Computed values

1. gas-phase reaction SiFCl⁻ → SiF⁻ + Cl: ωB97M-V//ωB97X-D3(BJ) (remark: not checked against measurements) dissociation energy at 0 K 4.66 eV
2. gas-phase reaction RuH(PF3)4⁻ → Ru(PF3)4⁻ + H: ωB97M-V//ωB97X-D3(BJ) (remark: not checked against measurements) dissociation energy at 0 K 3.33 eV
3. gas-phase dissociation RhMeCl2⁻ → RhCl2 + CH3⁻: ωB97M-V//ωB97X-D3(BJ) (remark: not checked against measurements) dissociation energy at 0 K 5.21 eV
4. gas-phase dissociation NHtBu⁻ → (CH3)2CNH + CH3⁻, parent molecule: tert-butylaminyl radical: ωB97M-V//ωB97X-D3(BJ) (remark: not checked against measurements) dissociation energy at 0 K 1.27 eV
5. YO⁺ + F dissociation pathway of isolated YOF⁺: ωB97M-V//ωB97X-D3(BJ) (remark: not checked against measurements) dissociation energy at 0 K 3.55 eV
6. the gas-phase dissociation FeCl2(CO)4⁻ → FeCl(CO)4⁻ + Cl: ωB97M-V//ωB97X-D3(BJ) (remark: not checked against measurements; far from the other functionals; the double hybrid and the other functionals disagree) dissociation energy at 0 K 2.52 eV
7. gas-phase dissociation BH2(vinyl)⁻ → BH(vinyl) + H⁻: ωB97M-V//ωB97X-D3(BJ) (remark: not checked against measurements) dissociation energy at 0 K 3.92 eV
8. gas-phase fragmentation of the BS⁻ anion to B⁻ and atomic S: ωB97M-V//ωB97X-D3(BJ) (remark: not checked against measurements) dissociation energy at 0 K 7.82 eV